DFT results

CuPt2 (001) surface [Cmcm, #63], 7.7 Å thick film / rMS-RPBEl / computed band gap 0.0 eV
Zn2Zr4S [C2/m, #12] / PET-OMat-S (machine-learned potential) / formation energy from the elements -0.6 eV atom⁻¹
Sn3InRh4La2 [P-4m2, #115], neutral In self-interstitial, supercell size: 30 atoms / GGA-PBEsol / displacement d_max of the most displaced host atom 2.413 angstrom
Ag2Pt [P2/m, #10] / HSE / computed band gap 0.0 eV
TiTaMo2 [Cmcm], (010) surface, 8.9 Å film / HSE (remark: doubtful: it includes the strain energy of another functional's geometry) / E_surf 2.6 J m⁻²
MnCoAl2 [Fm-3m] / r²SCAN / average DOS within approximately ±0.4 eV of the Fermi level 0.431 states/eV per atom / spin polarisation of the electronic states near the Fermi level -19.94 % / maximum site-projected spin moment 3.515 μ_B
ScVSb, (001) film, about 13 Å thick (on the ordered crystal's own axes) / HSE / computed band gap 0.0 eV
Ir3Nb2Mg (110) surface [P4/mmm, #123], 6.2 Å thick film / HSE03 (remark: doubtful: it includes the strain energy of another functional's geometry) / E_surf 2.3 J m⁻²
AlGaNSb (010) surface [Cc, #9], 3.7 Å thick film / HSE / average nearest-neighbor distance 2.023 angstrom / film thickness (nucleus to nucleus) 3.361 angstrom / minimum interatomic distance 1.807 angstrom
V2O5 [P21/c, #14], substitutional N on the O site (site 3 of 3), 10% N substitution / MVS / net spin magnetization integrated over the cell 0.997 μ_B / maximum site-projected spin moment 0.589 μ_B
alpha-CaB2H8 [Fddd, #70] / DD-RSH-CAM / computed max. energy gap near EF 8.276 eV / computed energy separation between the highest filled and lowest empty states 8.276 eV
monoclinic NiMnLa2O6 / r²SCAN / V/N 12 Å³ per atom
Ga5Zr3 [Cmcm, #63], substitutional Na on the Zr site (9-fold site), substitution level 1/12 / r²SCAN / substitution energy E_sub 2.4 eV
Ta2As3P [C2/m], Sb substituting for As (8-fold site), 1 in 18 / GGA-PBEsol / average DOS within approximately ±0.4 eV of the Fermi level 0.150 states/eV per atom
Pt5AgZn6 [Cmmm], (010) surface, 12.0 Å film / HSE / computed band gap 0.0 eV
Al2InAs3 [Pmn21, #31], substitutional Sn on the In site, substitution level 1/4 / r²SCAN (remark: doubtful) / substitution energy E_sub 1.4 eV
SnCo4Sc5 (110) surface [P4/mmm, #123], 6.5 Å thick film / r²SCAN (remark: doubtful) / spin polarisation of the electronic states near the Fermi level -24.59 % / maximum site-projected spin moment 1.517 μ_B
AuYGe [Cmcm, #63] / r²SCAN / density 9.303 g/cc / average nearest-neighbor distance 2.737 angstrom / average nearest-neighbor distance around Y (CN = 12) 3.180 angstrom
Zn2HgBeTe4 [I-4, #82], substitutional Ga on the Zn site (site 2 of 2), substitution level 1/10 / PET-OMat-S (machine-learned potential) / substitution energy E_sub 0.7 eV
Ag2CrO2 [P-3m1], (10-10) surface, 10.1 Å film / PBEsol+U / computed band gap 0.0 eV
tetragonal WBaO4, substitutional Cd on the W site, substitution level 1/8 / GGA-PBEsol (remark: doubtful: this method may have relaxed the cell to another structure than the given one) / maximum site-projected spin moment 0.559 μ_B
NbSc2Si2 (100) surface [P4/mbm, #127], 13.7 Å thick film / optPBE-vdW (remark: doubtful: it includes the strain energy of another functional's geometry) / E_surf 2.2 J m⁻²
HgSnS2 [P-1, #2] / r²SCAN / V/N 24 Å³ per atom
Mn3SnGe2 [P6/mmm], Al substituting for Sn, 1 in 6 / DFT-LDA / average DOS within approximately ±0.4 eV of the Fermi level 0.823 states/eV per atom / spin polarisation of the electronic states near the Fermi level 7.92 % / net spin magnetization integrated over the cell 33.21 μ_B / maximum site-projected spin moment 2.073 μ_B